With scalar-relativistic LDA, we obtain for a two-atom system of uncharged In and W in free space (lowest unrestricted SCF solution located) (remark: unlike r2SCAN's) an excess of α over β electrons at an interatomic distance of 1 Å of 1.
Calculations on an isolated pair of neutral Ar and Pt atoms (lowest electronic state found, spin-unrestricted) with scalar-relativistic LDA (remark: unlike r2SCAN's) yield an excess of α over β electrons at an interatomic distance of 2.4 Å of 0.00 and an excess of α over β electrons at an interatomic distance of 2.6 Å of 0.00.